Calculated properties

When monoclinic Mo3VS6Se2 [Pm] is calculated with vdW-DF-cx (remark: doubtful: it includes the strain energy of another functional's geometry), the formation energy is -1.02 eV/atom.
We ran PBE on a sheet of ordered MoS0.5Se1.5 (remark: doubtful) and found that its electron affinity is 3.82 eV.
We ran PBE+U on orthorhombic Mn2KF7 [Cmmm] and found that its formation energy is -2.82 eV/atom.
We ran PBE+D3(BJ) on trigonal Al3B5N8 [P3m1] and found that its lattice constant a is 2.626 Å, its lattice constant c is 26.60 Å, its density is 2.583 g/cm³ and its mean distance to the nearest neighbour is 1.632 Å.
We ran PBE on SnTi2O6 [C222] (remark: doubtful) and found that its electron effective mass is 1.68 m_e.
We ran PBE on orthorhombic Co2TaZr2Si3 [Cmc2_1] ((001) biaxial strain, ε = +0.8%) and found that its density of states within about 0.4 eV of the Fermi level is 0.647 states/eV per atom.
When a sheet of GaAsP2 (εxx = +1.5%, other strain components zero, x ∥ shortest lattice vector) is calculated with PBEsol (remark: doubtful), the ionization potential is 5.59 eV.
When tetragonal ordered InP0.5As0.5 [P-4m2] (sheared by +2.4% between the [110] and [001] axes) is calculated with RPBE, the calculated band gap is 0.00 eV.
We ran PBEsol on monoclinic Cd13Fe [C2/m] and found that its volume is 19.9 Å³/atom.
We ran MACE-MPA-0 (machine-learned potential) on monoclinic FeRuTe4 [P2/m] (-1% strain applied along the [010] axis) and found that its volume is 22.4 Å³/atom.
When tetragonal PdFe2Ti [P4mm] is calculated with EAM (force field) (remark: doubtful: it relaxed to a cell whose proportions differ from the given one's by over 8%), the elastic constant C44 is 92.59 GPa, the Poisson's ratio (Hill average) is 0.371, the longitudinal speed of sound in a polycrystal is 4.945 km/s, the transverse speed of sound in a polycrystal is 2.243 km/s and the elastic Debye temperature is 314.9 K.
We ran PBEsol on CuGa2Al3O8 [Cm] and found that its volume is 10.7 Å³/atom.
We ran r2SCAN on rhombohedral CdBe3S3Se [R3m] and found that its electron effective mass is 0.41 m_e.
When Cd6ZnSTe6 [Cm] (+1% biaxial strain in the (100) plane) is calculated with PBE, the hole mass (harmonic mean over directions) is 0.168 m_e.
We ran rVV10 on hexagonal ordered Cd0.5Zn0.5S [P-6m2] (remark: without LO-TO splitting) and found that its highest zone-center phonon is 306 cm-1.
We ran PBEsol on LiBiHfSnO6 [F-43m] (at 9 GPa) and found that its calculated band gap is 1.29 eV.
We ran PET-MAD-S 1.6 (machine-learned potential) on In2B2N3As [Cm] (at 5 GPa) and found that its volume is 12.3 Å³/atom.
We ran PBEsol on trigonal AlCoCu2 [P-3m1] (+0.75% strain applied along the [0001] axis) and found that its magnetic moment is 0.00 μB/atom.
We ran r2SCAN on B1 cadmium(II) telluride ((001) biaxial strain, ε = -0.5%) (remark: doubtful) and found that its density of states at the Fermi level is 0.401 states/eV per atom.
We ran PBEsol on orthorhombic GaAgSeS [I2_12_12_1] ((001) biaxial strain, ε∥ = -3%, ε⊥ = 0) and found that its electron effective mass is 0.10 m_e.
When rhombohedral ordered Mg0.5Zn0.5SnO3 [R3] ((0001) biaxial strain, ε = -2.4%) is calculated with PBE+D3(BJ), the energy relative to the unstrained cell is 14.94 meV/atom and the mean in-plane stress, positive in tension is -8.658 GPa.
When hexagonal Tl3ClBr2 [P-6m2] ((0001) biaxial strain, ε = -2.4%) is calculated with PBE, the lattice constant a is 4.476 Å, the lattice constant c is 12.54 Å, the density is 6.168 g/cm³, the mean distance to the nearest neighbour is 3.307 Å, the shortest distance from Cl to its first shell of neighbours is 3.258 Å and the longest distance from Cl to its first shell of neighbours is 3.258 Å.
We ran r2SCAN on rhombohedral MnRb2I6O18 [R-3] and found that its magnetic moment is 0.11 μB/atom.
When monoclinic Ni4Pt [C2/m] ((010)-layered antiferromagnetic order) is calculated with PBEsol (remark: doubtful), the density of states within about 0.4 eV of the Fermi level is 1.975 states/eV per atom.